{"formula": "LaCuFeO4(O2)", "sg": "P1", "xc": "r2SCAN+U", "hole mass (at 2° from a) [m_e]": 2.8, "hole mass (at 2° from the normal to the ab plane) [m_e]": 18, "hole mass (at 11° from the normal to the ac plane) [m_e]": 29}
{"formula": "KAgYCl6", "sg": "C2", "xc": "r2SCAN+rVV10", "hole mass (along b) [m_e]": 3.0, "hole mass (along a) [m_e]": 20}
{"formula": "Cs3CePm3S8", "sg": "R-3m", "xc": "r2SCAN+rVV10", "hole mass (in the ab plane) [m_e]": 1.1, "hole mass (along c) [m_e]": 1.7}
{"formula": "ordered W0.5Mo0.5Te0.5Se1.5", "sg": "P3m1", "xc": "r2SCAN+rVV10", "hole mass (in the ab plane) [m_e]": 0.63}